DFT results

Q: What does ωB97M-V//PBE0-D3(BJ) give for the gas-phase reaction Sn(hfac)2 + H2O → Sn(OH)(hfac) + Hhfac (hfac: hexafluoroacetylacetonato) (remark: not checked against measurements; the saddle lies below the separated products; the barrier from the reactants' complex may be much higher)?
A: The enthalpy of activation at 298 K (one step, relative to separated reactants) is 38.9 kJ/mol, the single-step activation free energy from separated reactants at 298 K and 1 bar is 83 kJ/mol, the single-step activation free energy from separated reactants at 500 K and 1 bar is 115 kJ/mol and the single-step activation free energy from separated reactants at 700 K and 1 bar is 147 kJ/mol.

Q: What does RPBE//rev-vdW-DF2 give for Hf(NH)Br(ads) → Hf(NH)(ads) + Br(ads) on HfN(100) with mixed Hf/N termination (remark: the program warned about an electronic state)?
A: The activation barrier relative to the adsorbed reactant is 0.85 eV.

Q: What does r²SCAN on r²SCAN+rVV10 geometries give for a C atom (bonded to O and W, and to 3 Ru of the surface; one of 3 alike) of intact adsorbed W(CO)6 on (0001) face of ruthenium with 25% of its hcp hollows filled by oxygen in a 2×2 superstructure (adsorbed at a surface density of 0.99 × 10¹⁴ per cm²) (remark: at best metastable, as a reacted form is lower)?
A: The ground-state q_Bader(C) is 0.37 e, the q_Bader(C) with the core hole (hole charge included) is -0.30 e and the Bader electron gain ΔN of the adsorbate in response to core ionization (overestimates the transferred charge) is 1.08.

Task: estimate the a collision-limit estimate on r²SCAN-D4//PBE0-D3(BJ) result for the gas-phase reaction Ba(allyl)2 → Ba(allyl) + allyl (remark: not checked against measurements).
Answer: log₁₀ of the upper-bound high-pressure-limit rate coefficient in s⁻¹ at 200 °C -5.9, log₁₀ of the upper-bound high-pressure-limit rate coefficient in s⁻¹ at 300 °C -1.6 and log₁₀ of the upper-bound high-pressure-limit rate coefficient in s⁻¹ at 400 °C 1.4

Q: What does RPBE give for Ti_Ru in B2 RuAl (remark: not checked against measurements)?
A: The relaxation volume ΔV_rel is 5.2 Å^3, the slope of the defect formation energy versus biaxial strain in the (001) plane (tensile positive) is -67 meV/% and the strain coefficient of the formation energy for uniaxial stress along [100], tension positive is -23 meV/%.

Task: estimate the ωB97M-V//r²SCAN+rVV10 result for the reaction O-H* + O-Co(C5H5)* → (O)2Co* + CpH (later ligand exchange; following O-H* + CoCp2 → O-Co(C5H5)* + CpH; the grafted Co is bonded to one O and two OH of the surface) on hydroxylated (0001) surface of α-Al2O3 with a bridging OH density of 15.3 nm⁻² (surface cell area 1.37 nm²) (remark: not checked against measurements; the reference surface isn't in its lowest form; the surface rearranged as it relaxed).
Answer: desorption energy of the volatile product 1.30 eV

Q: What does r²SCAN+rVV10//rev-vdW-DF2 give for AlF2I on Al-terminated Al3Ti(110) (remark: the same calculation in rev-vdW-DF2 missed its lab check on binding energies)?
A: The Gibbs free energy change on adsorption (harmonic) at 200 °C and 10 Pa is -1.14 eV, the Gibbs free energy change on adsorption (harmonic) at 300 °C and 10 Pa is -0.87 eV and the Gibbs free energy change on adsorption (harmonic) at 400 °C and 10 Pa is -0.60 eV.

Task: estimate the PBEsol ΔSCF on r²SCAN+rVV10 geometries result for a surface Ga atom (bonded to 3 O, and to N of the adsorbate; 1.9 Å below the adsorbate-free surface's top heavy atom) beside reacted ZrCp(NMe2)3 (split into C9H17N2Zr (on O and Zn) and C2H6N (on Ga)) on bare amorphous InGaZnO4 (coverage 0.86 per nm²) (remark: its lab check passed, but had no case like this; one small patch, and a learned potential made the glass; other products may be lower).
Answer: Ga 2p3/2 chemical shift referenced to the substrate's own Ga 2p3/2 line -0.19 eV

Task: estimate the transition-state theory on ωB97M-V//PBE0-D3(BJ) with Lindemann falloff result for the gas-phase reaction Al(CH3)2Cl → Al(CH2)Cl + CH4 (remark: this method missed its lab check on main-group rates).
Answer: log10 of the rate coefficient in s⁻¹ at 300 °C with N2 as bath gas at 100 Pa -18.8

Task: estimate the unimolecular rate theory on CCSD(T)//PBE0-D3(BJ) result for gaseous Al(N(CH3)2)2(acac) (10 Pa in 100 Pa of N2, acac: acetylacetonate) (remark: the same calculation in ωB97M-V missed its lab check on main-group rates).
Answer: log10 of the total unimolecular decomposition rate constant in s⁻¹ at 100 °C, one-step channels -5.5, log10 of the total unimolecular decomposition rate constant in s⁻¹ at 200 °C, one-step channels -1.7, log10 of the total unimolecular decomposition rate constant in s⁻¹ at 300 °C, one-step channels 0.8, log10 of the total unimolecular decomposition rate constant in s⁻¹ at 400 °C, one-step channels 2.6 and decomposition temperature at a total one-step unimolecular rate of 0.01 s⁻¹ 190 °C

Q: What does r²SCAN+rVV10 give for polar orthorhombic (Pca21) HfO2 with Cr on 12.5% of the cation sites and compensating vacancies on 3.12% of the O sites (stress-free, one quasi-random Hf28Cr4O62 cell)?
A: The mean net Bader charge of Cr is 1.88 e, the mean net Bader charge of Hf is 2.72 e and the mean net Bader charge of O is -1.35 e.

Q: What does transition-state theory on RPBE//r²SCAN+rVV10 give for the etch step (*O)3SiCl + HF(g) + H2O(g) → (*O)3SiF + HCl(g) + H2O(g) (HF replacing Cl, with H2O as the proton's relay) on (101) surface of α-cristobalite SiO2 with a single-silanol density of 4.9 nm⁻² (1.63 nm² supercell) (remark: r2SCAN+rVV10 missed its lab check on barriers)?
A: The log base 10 of the per-second reaction rate constant of the adsorbed species at 25 °C is -13.3, the log base 10 of the per-second reaction rate constant of the adsorbed species at 250 °C is -2.8 and the log base 10 of the per-second reaction rate constant of the adsorbed species at 600 °C is 2.7.

Q: What does r²SCAN+rVV10 give for polar orthorhombic (Pca21) Hf0.5Zr0.5O2 ((111) film at -3% biaxial strain, one quasi-random Hf16Zr16O64 cell, uniform polarization reversal with oxygen crossing the cation planes, through Pbcm)?
A: The mean anion displacement relative to the cations is 0.641 Å and the effective charge of an anion over its travel is -2.03 e.

Task: estimate the r²SCAN+rVV10 result for a freestanding (111)-oriented monoclinic HfO2 (P21/c) thin film with a thickness of 5 cation layers (after adsorption of 2 H2O per 49 Å² on each of the two surfaces) (remark: the same calculation in HSE06 missed its lab check; sensitive to the arrangement of H; the k-mesh can miss a band edge).
Answer: ionisation potential from the bulk valence band maximum averaged over the two faces 6.87 eV

Task: estimate the rev-vdW-DF2 result for an adlayer of NH2 on Al/Rh-terminated RhAl(110) (1.01 nm² cell) (remark: the surface itself rearranges; at best metastable in rev-vdW-DF2).
Answer: work function at a coverage of 14.8 per nm² 2.99 eV and average Bader charge per adsorbate at a coverage of 14.8 nm⁻² -0.68 e

Task: estimate the B2GP-PLYP-D3(BJ)//ωB97X-D3(BJ) result for the gas-phase dissociative electron attachment e⁻ + GeMeI2 → GeMeI + I⁻ (remark: not checked against measurements).
Answer: reaction threshold energy from thermochemistry at 0 K -1.38 eV

Task: estimate the r²SCAN-D4/SMD//B3LYP-D4 result for the cleavage of the Si–Si bond in the Si cluster model Si(SiH3)2(OH)-SiH3 by aqueous F⁻ (1 further explicit water, etchant at 1 mol/L, associative path) (remark: this method missed its lab check; B3LYP-D4 and ωB97M-V disagree, so the saddle may be misplaced; with so few waters the separated reactants lie too high, so the etchant seems too reactive).
Answer: ΔG‡ at 25 °C (maximum rise in G from the reactants or any prior minimum) 39.1 kJ/mol and log10 of the reaction rate per bond in 1/s from the Eyring equation at 25 °C with 1 M etchant 5.9

Task: estimate the optB88-vdW//rev-vdW-DF2 result for cleavage of fluorine from surface-bound CH3F, with CH3 and F both staying adsorbed, on CoSi2(111) terminated by silicon (remark: the same calculation in rev-vdW-DF2 missed its lab check; only an estimate, as no saddle converged).
Answer: activation barrier relative to the adsorbed reactant 0.40 eV and energy of the activated complex relative to the reactant in the gas phase 0.17 eV

Task: estimate the r²SCAN+rVV10 result for the band of the N-H stretch of hydrogen-bonded NH2 bonded to Ga (3 modes per cell) on GaN(0001) surface with 75% of the surface Ga sites terminated by NH2 and 25% by NH3 (1.0 nm² supercell) (remark: the slab has an unscreened polarization field).
Answer: intensity-weighted band center in the harmonic approximation 3320 cm^-1 and ω_harm (D in place of H) 2415 cm^-1

Q: What does PBE0-D3(BJ)//ωB97X-D3(BJ) give for dissociative electron ionisation of an isolated InBr3(C2H4) molecule into InBr2(C2H4)⁺, atomic bromine and 2 outgoing electrons (remark: not checked against measurements)?
A: The reaction threshold energy from thermochemistry at 0 K is 10.33 eV.

Q: What does rev-vdW-DF2 on r²SCAN+rVV10 geometries give for one H2 molecule in amorphous Nb2O5 (at one cell's lowest site, centred 2.62 Å from the nearest atom of the undisturbed glass, closest contact H to O 2.45 Å) (remark: not checked against measurements; a learned potential made the glass)?
A: The E_sol (vs. free gas, < 0 if bound) is -0.17 eV.

Task: estimate the transition-state theory with Eckart tunneling on PW6B95-D3(BJ)//ωB97X-D3(BJ) result for the reaction WF6(g) + SiH2Cl2(g) → W(SiHCl2)F5(g) + HF(g) (remark: not checked against measurements).
Answer: log₁₀ of the second-order rate constant (cm³ molecule⁻¹ s⁻¹) in the infinite-pressure limit at 100 °C -42.4, log₁₀ of the second-order rate constant (cm³ molecule⁻¹ s⁻¹) in the infinite-pressure limit at 200 °C -36.5, log₁₀ of the second-order rate constant (cm³ molecule⁻¹ s⁻¹) in the infinite-pressure limit at 300 °C -32.6 and log₁₀ of the second-order rate constant (cm³ molecule⁻¹ s⁻¹) in the infinite-pressure limit at 400 °C -29.8

Q: What does hybrid DFT (HSE06) give for the O-site N dopant in a-Ga2O3 (O site with O–Ga bonds of 1.85, 1.85 and 1.96 Å before defect formation, ε_F at the CBM, μ = ½E(N2) and ½E(O2)) (remark: a learned potential made the glass; not checked against measurements, and a related check on crystals missed; one site in one model)?
A: The formation energy in charge state +1 is 6.56 eV and the formation energy in charge state -1 is 3.81 eV.

Task: estimate the ωB97M-V//ωB97X-D3(BJ) result for gaseous NFBr (name: bromofluoronitrogen).
Answer: E(cation//cation) − E(cation//neutral) -0.31 eV and E⁻(R_anion) − E⁻(R_neutral) for an anion made of weakly interacting fragments -0.56 eV

Q: What does HSE06//r²SCAN+rVV10 give for initially unpassivated, dimerized silicon (100) in the buckled p(2×2) structure, after adsorbing 13.5 bromine atoms per nm² (surface unit cell of 1.18 nm²) (remark: a rebuilt layer, which a real surface needn't reach; r2SCAN+rVV10 missed its lab check on level shifts)?
A: The shift of the vacuum level from the unmodified surface, relative to the potential deep in the slab is 0.64 eV.

Task: estimate the RPBE on rescaled PBEsol geometries result for an unsupported nanowire of diameter 0.46 nm with its axis along [2-1-10], made of Co [P6_3/mmc] (4 atoms in one repeat length).
Answer: max. site magnetic moment 1.87 μB, lowest site magnetic moment (largest moment taken as positive) 1.85 μB and signed sum of atomic magnetic moments in the 4-atom cell 7.44 μB

Task: estimate the r²SCAN-D4/SMD//B3LYP-D4 result for the aqueous cleavage of the Zn-O bond of Zn(OH)(H2O)2-OSn(OH)3 (a cluster model of an oxide of In, Ga, Zn or Sn, such as IGZO or ITO) by OH⁻ (3 further explicit waters, etchant at 1 mol/L, hydrolysis) (remark: this method missed its lab check; the metal has fewer neighbors than in many solids, so may react far more easily than its film; the metal may hold too few waters; ωB97M-V's barriers on metals are below measured ones; forms with a further bridge, which can be much lower, were left out).
Answer: ΔG‡ at 25 °C (maximum rise in G from the reactants or any prior minimum) 58.4 kJ/mol and log10 of the reaction rate per bond in 1/s from the Eyring equation at 25 °C with 1 M etchant 2.6

Task: estimate the rev-vdW-DF2//r²SCAN+rVV10 result for the reaction O-H* + Hf(NO3)4 → O-Hf(NO3)3* + HNO3 on hydroxylated m-ZrO2(-111) with 4.5 bridging OH/nm² (1.33 nm² surface unit cell) (remark: r2SCAN+rVV10 missed its lab check on barriers; a higher saddle may lie on the way; a lower path may exist; the saddle may be that of another motion).
Answer: E_TS relative to the separated reactants -1.54 eV

Q: What does a collision-limit estimate on r²SCAN-D4//PBE0-D3(BJ) give for the gas-phase reaction Hf(NMe2)3(NEtMe) → Hf(NMe2)2(NEtMe) + NMe2 (remark: not checked against measurements)?
A: The log₁₀ of the upper-bound high-pressure-limit rate coefficient in s⁻¹ at 200 °C is -20.1, the log₁₀ of the upper-bound high-pressure-limit rate coefficient in s⁻¹ at 300 °C is -13.1 and the log₁₀ of the upper-bound high-pressure-limit rate coefficient in s⁻¹ at 400 °C is -8.2.

Q: What does rev-vdW-DF2 give for P2 adsorbed on Si-terminated PtSi(011) (axes b < a < c)?
A: The net Bader charge of the adsorbate is -0.82 e, the ΔΦ (after minus before adsorption) at one adsorbate per 1.58 nm² is -0.02 eV and the harmonic ν_max of the adsorbate is 380 cm^-1.

Q: What does DFT (LDA) give for polar orthorhombic HfO2 (space group Pca2_1) with 6.25% of the cations replaced by Gd and 6.25% by Nb (cell and ions relaxed to zero stress, single Hf28Gd2Nb2O64 SQS cell, single-domain state, 1 along the long axis, 3 along P measured from the fluorite phase) (remark: not checked against measurements)?
A: The elastic tensor component C11 is 411 GPa, the elastic tensor component C22 is 407 GPa, the elastic tensor component C33 is 386 GPa, the elastic tensor component C23 is 138 GPa, the elastic tensor component C13 is 132 GPa and the elastic tensor component C12 is 167 GPa.

Task: estimate the harmonic transition-state theory on rev-vdW-DF2 result for the reaction Al(CH3CH(CH2)CH3)3* → Al(CH3CH(CH2)CH3)2* + CH3CH(CH2)CH3* on Al-terminated θ-CuAl2(001) (remark: this method missed its lab check on barriers; no saddle, as the path falls straight to the products).
Answer: log10(k_f/s⁻¹) at 200 °C 11.0, log10(k_f/s⁻¹) at 300 °C 11.2, log10(k_f/s⁻¹) at 400 °C 11.4, log₁₀(k_−1/s⁻¹), reverse step, per site with θ = 1 for each reacting adsorbate, T = 300 °C 8.1 and log10 of the probability of reaction per surface impingement from the gas at 300 °C 0.0